Q: What does r2SCAN give for Sr2ZnGaN in P21/m?
A: The mean Bader basin volume (Sr) is 20.4 Å³, the mean Bader basin volume (Zn) is 22.2 Å³, the mean Bader basin volume (Ga) is 37.4 Å³ and the mean Bader basin volume (N) is 19.0 Å³.

Q: What does r²SCAN+rVV10 give for Rb<sub>2</sub>FeGaSe<sub>4</sub> in Fddd?
A: The mean Bader basin volume (Rb) is 29.6 Å³, the mean Bader basin volume (Fe) is 13.1 Å³, the mean Bader basin volume (Ga) is 14.0 Å³ and the mean Bader basin volume (Se) is 39.1 Å³.

Task: estimate the r2SCAN result for Li<sub>2</sub>B<sub>3</sub>O<sub>4</sub>F<sub>3</sub> in P2<sub>1</sub>2<sub>1</sub>2<sub>1</sub>.
Answer: mean Bader basin volume (Li) 3.2 Å³, mean Bader basin volume (B) 1.3 Å³, mean Bader basin volume (O) 15.8 Å³ and mean Bader basin volume (F) 16.2 Å³

Q: What does r2SCAN give for Ti4MoGa3 in I4/mmm?
A: The mean Bader basin volume (Ti) is 11.2 Å³, the mean Bader basin volume (Mo) is 21.2 Å³ and the mean Bader basin volume (Ga) is 19.4 Å³.

Task: estimate the r2SCAN result for Sr<sub>2</sub>CaPd<sub>4</sub>Ga<sub>3</sub> in P-4m2.
Answer: mean Bader basin volume (Sr) 19.4 Å³, mean Bader basin volume (Ca) 13.7 Å³, mean Bader basin volume (Pd) 25.9 Å³ and mean Bader basin volume (Ga) 19.6 Å³

Task: estimate the r2SCAN result for AgAu2Zn2 in C2/m.
Answer: mean Bader basin volume (Ag) 16.3 Å³, mean Bader basin volume (Au) 19.9 Å³ and mean Bader basin volume (Zn) 12.0 Å³

Q: What does r²SCAN+rVV10 give for C<sub>17</sub>H<sub>13</sub>AgClN<sub>3</sub>O<sub>4</sub>S in P-1?
A: The mean Bader basin volume (Cl) is 27.6 Å³.

Task: estimate the r²SCAN+rVV10 result for C<sub>7</sub>H<sub>8</sub>Cl<sub>2</sub>Pt in C2/c.
Answer: mean Bader basin volume (Pt) 19.3 Å³, mean Bader basin volume (C) 9.1 Å³, mean Bader basin volume (H) 6.1 Å³ and mean Bader basin volume (Cl) 30.7 Å³